MACE-MPA-0 (machine-learned potential) gives Fe2CoAl (P4/mmm) (remark: doubtful: it relaxed to a cell whose proportions differ from the given one's by over 8%) an enthalpy of formation of -0.13 eV atom⁻¹. GGA-PBE gives HfMoN2 (P-3m1) (-1.6% biaxial strain in the (10-10) plane) (remark: doubtful: the k-mesh, or the interpolation on it, may be too coarse) a density of electronic states g(E) within roughly 0.2 eV on either side of the Fermi level of 0.295 states/eV per atom and an average band velocity magnitude at EF of 3.368 10⁵ m/s. PET-OMat-S (machine-learned potential) predicts that cobalt monoboride (Cmcm) (uniaxially strained by +1.2% along [100]) has a lowest optical phonon frequency at Γ (imaginary shown as negative) of 179.6 1/cm. GGA-PBE gives the strontium zirconium tin oxide Sr2ZrSnO6 (Amm2) a mean atomic volume of 14.2 Å3/atom. r²SCAN gives the hafnium vanadium oxide HfVO4 (Cmmm) (P = 8 GPa) a maximum site-projected spin moment of 1.007 Bohr magnetons. GGA-PBEsol gives Sn2CSe6 (C222) (P = 4.5 GPa) a calculated E_gap of 0.00 eV. GGA-PBEsol predicts that Mn3Al (I4/mmm) (+1% biaxial strain in the (001) plane) has a net spin moment of 0.32 μ_B/atom. MACE-MPA-0 (machine-learned potential) gives ordered Hf0.25Zr0.75O2 (C222) (biaxial ε∥ = +1.5%, (001) plane) a mean atomic volume of 15.0 Å3/atom. PBE+D3(BJ) predicts that GaTaAs2Br2 (Pm) has a lowest optical phonon frequency at Γ (imaginary shown as negative) of 41.46 1/cm. GGA-PBEsol gives MgZn4Se5 (R3m) (on the lattice of CdZn4Se5) a calculated minimum direct energy gap of 1.269 eV. PBE+D4 predicts that rock salt lithium chloride (biaxial ε∥ = -2%, (001) plane) has a lowest optical phonon frequency at Γ (imaginary shown as negative) of 150.1 1/cm. rigid-ion Morse (force field) gives Ba2SrTi3O9 (Pm) (+2.4% biaxial strain in the (001) plane) (remark: doubtful) an E_strained − E_unstrained of 9.271 meV atom⁻¹ and an average in-plane normal stress (+ tensile, − compressive) of 4.787 GPa. r²SCAN gives ordered MgS0.5Te0.5 (P4/mmm) a mean atomic volume of 22.2 Å3/atom. GGA-PBEsol predicts that Ni2CuIn intermetallic (Amm2) has a density of electronic states g(E) within roughly 0.2 eV on either side of the Fermi level of 0.466 states/eV per atom. RPBE+SOC predicts that Sn (Fm-3m) (-1.2% uniaxial strain along [111]) has a calculated E_gap of 0.00 eV. In the lab, unstrained Sn (α) shows a band gap of 0.0 eV (300 K, direct). LDA predicts that a sheet of PdNb2Te6 (+1.5% biaxial strain in its plane) has a density of electronic states g(E) within roughly 0.2 eV on either side of the Fermi level of 0.338 states/eV per atom. HSEsol predicts that ordered PtS1.5Se0.5 (P3m1) (in the unit cell of Zr2S3Se) has a calculated minimum direct energy gap of 1.623 eV. PBE+D3(BJ) predicts that ordered In0.5Ga0.5Se0.5Te0.5 (Cm) (biaxial ε∥ = -0.75%, (100) plane) has a longest Se–X distance (X = first-shell neighbor) of 2.647 Å and an out-of-plane strain normal to (100) of 0.566 %. GGA-PBE predicts that the tungsten platinum silicide WPt3Si4 (Pm) has a density of electronic states g(E) within roughly 0.2 eV on either side of the Fermi level of 0.428 states/eV per atom. AM05 gives Lu6AuHg intermetallic (Pm-3) (remark: doubtful: it includes the strain energy of another functional's geometry) an enthalpy of formation of -0.19 eV atom⁻¹. WC gives ordered W0.25Mo0.75S2 (P-6m2) (uniaxial strain ∥ [11-20]: +1.5%, transverse dimensions constant) a calculated E_gap of 0.71 eV. PBE+D3 gives Hg3S2Te (C2) ((100) biaxial strain, ε∥ = +3.6%, ε⊥ = 0) an E_strained − E_unstrained of 10.69 meV atom⁻¹ and an average in-plane normal stress (+ tensile, − compressive) of 1.351 GPa. GGA-PBEsol predicts that Ti2Au intermetallic (I4/mmm) (P = 1.5 GPa) has a mean atomic volume of 16.5 Å3/atom. BLYP predicts that ordered Hf0.5Zr0.5N (P4/mmm) has a lowest optical phonon frequency at Γ (imaginary shown as negative) of 166.2 1/cm.